Calculated properties

With r2SCAN+rVV10 shifted to the HSE06 gap, we obtain for claudetite II (arsenious oxide) (P2₁/c) a refractive index at 23° from [001] at a wavelength of 589 nm of 1.89, a real part of the refractive index for E ∥ b at 589 nm of 1.98 and a refractive index at 589 nm in a direction 12° from the a axis of 2.02. When As2O3 (P21/c) is measured, the refractive index is 1.92 (claudetite). Calculations on NaV₄O₁₀ (P-1) with r2SCAN+U yield a shortest V–O distance of 1.59 angstrom and a shortest Na–O distance of 2.35 angstrom.